Calculated properties

PBEsol+D3(BJ) gives a neutral selenium-on-sulfur antisite (Se(S)) (site 1 of 3) in ordered GaSe0.25S0.75 (P3m1, #156) (32-atom cell) a computed largest energy gap near the Fermi level of 1.228 eV and a computed highest occupied to lowest unoccupied eigenvalue gap of 1.228 eV.

DFT-r2SCAN predicts that Pb2ZrTiO6 (Pm) has a computed largest energy gap near the Fermi level of 2.708 eV and a computed highest occupied to lowest unoccupied eigenvalue gap of 2.708 eV.

HSE06@PBE predicts that a neutral Se-on-Sn antisite (site 3 of 4) in Sn4S7Se (P1) (24-atom cell) has a computed largest energy gap near the Fermi level of 1.640 eV and a computed highest occupied to lowest unoccupied eigenvalue gap of 1.640 eV.

DFT-PBE gives tungsten at the tantalum position (W(Ta)) in Li2TaNbO6 (R3, #146) (1 in 4) a computed largest energy gap near the Fermi level of 2.761 eV and a computed highest occupied to lowest unoccupied eigenvalue gap of 0.000 eV.